At the r2SCAN level, trigonal ZrGe2O6 [P-31m] (applied [11-20]–[0001] shear of +6.75%) shows a theoretical band gap E_g of 3.90 eV.

According to HSE06, rhombohedral Nb2Os3Sn2 [R3m] has a theoretical band gap E_g of 0.67 eV.

According to HSE06, tetragonal ordered ZnSn0.5Si0.5N2 [I-4] (biaxially strained by +2% in the (001) plane) has a theoretical band gap E_g of 2.66 eV.

According to WC, LaInAlGe2 [P3m1] has a theoretical band gap E_g of 0.00 eV.